First-principles data

[rev-vdW-DF2] MoO2Cl2* dissociation to MoOCl2* + O* on H/Mo(110) with 5.3 H atoms/nm², lateral cell area: 1.12 nm²: Mo-O bond length in the transition state (breaking bond) = 3.15 Å, TS imaginary mode frequency with a frozen slab (absolute value) = 24 cm-1, net QTAIM charge on the adsorbate in the transition state = -2.29 e, ΔZPE‡ (forward) = -0.01 eV
[rev-vdW-DF2] the reaction MoO2* → MoO* + O* on Mo/Si-terminated tetragonal MoSi2(110): Mo-O bond length in the transition state (breaking bond) = 3.11 Å, TS imaginary mode frequency with a frozen slab (absolute value) = 190 cm-1, net QTAIM charge on the adsorbate in the transition state = -1.81 e, ΔZPE‡ (forward) = -0.02 eV
[rev-vdW-DF2] surface reaction Mo(NH)(OH)Cl(ads) → Mo(NH)Cl(ads) + OH(ads) on Mo/N-terminated β-Mo2N(001): Mo-O bond length in the transition state (breaking bond) = 3.05 Å, TS imaginary mode frequency with a frozen slab (absolute value) = 93 cm-1, net QTAIM charge on the adsorbate in the transition state = -1.16 e, ΔZPE‡ (forward) = -0.04 eV